LaLuO3 (P3m1), -2.4% biaxial strain in the (0001) plane, other dimensions held by PBE (remark: without LO-TO splitting) -> top zone-centre optical mode 522 cm⁻¹
Sr2AlNbO6 (No. 123) by MACE-MPA-0 (machine-learned potential) (remark: without LO-TO splitting) -> top zone-centre optical mode 695 cm⁻¹
orthorhombic BaI2 (Pnma) by PBE+D3(BJ) (remark: without LO-TO splitting) -> top zone-centre optical mode 109 cm⁻¹
WMoTe4, 2D sheet by Stillinger-Weber (force field) (remark: without LO-TO splitting) -> top zone-centre optical mode 315 cm⁻¹
SnSi3 (No. 160), lattice fixed to that of GeSi3 by PET-OMAD-S (machine-learned potential) (remark: without LO-TO splitting) -> top zone-centre optical mode 522 cm⁻¹
MgZnO2 (No. 123) by LDA+U (remark: without LO-TO splitting) -> top zone-centre optical mode 520 cm⁻¹
FeSbAs (No. 31), +1% equibiaxial strain in (001) by PBE (remark: without LO-TO splitting) -> top zone-centre optical mode 288 cm⁻¹
MoTe2, 2D sheet by PBE (remark: without LO-TO splitting) -> top zone-centre optical mode 286 cm⁻¹
SnC9Si6 (No. 156) by GFN1-xTB (tight binding) (remark: without LO-TO splitting) -> top zone-centre optical mode 1195 cm⁻¹
Mn3Cu3CdAl5 (No. 99) by MACE-MPA-0 (machine-learned potential) (remark: without LO-TO splitting) -> top zone-centre optical mode 301 cm⁻¹
BaSrMg4As4 (No. 164) by PET-MAD-S 1.6 (machine-learned potential) (remark: without LO-TO splitting) -> top zone-centre optical mode 296 cm⁻¹
Ag6STeBr2 (No. 5) by PET-MAD-S 1.6 (machine-learned potential) (remark: doubtful: it relaxed to a cell whose proportions differ from the given one's by over 8%; without LO-TO splitting) -> top zone-centre optical mode 286 cm⁻¹